Calculated properties

According to r2SCAN ΔSCF on r2SCAN+rVV10 geometries, a C atom (in C5CrO5; bonded to O and Cr; one of 5 alike) of the adsorbed product of the step Cr(CO)6 → Cr(CO)5* + CO on hydroxylated α-Al2O3 (0001) facet with bridge-bonded OH at a surface concentration of 15.3/nm² (θ = 0.73 nm⁻²) (remark: not checked against measurements; the product may have lower forms) has an initial-state part of the C 1s shift (relative to C bonded to O and Cr in gaseous Cr(CO)6) of -1.26 eV.
At the r2SCAN ΔSCF on r2SCAN+rVV10 geometries level, a C atom (in C6H16NSi; bonded to H, N and 2 C; one of 2 alike) of reacted SiH3(NiPr2) (split into C6H16NSi (on Cu and O) and H (on Cu)) on clean Cu2O(111) (θ = 0.81 nm⁻²) (remark: not checked against measurements; another termination may be more stable; the surface is metastable, as it has a lower form; includes a rearrangement of the slab; other products may be lower) shows an initial-state part of the C 1s shift (relative to C bonded to H, N and 2 C in gaseous SiH3(NiPr2)) of 1.52 eV.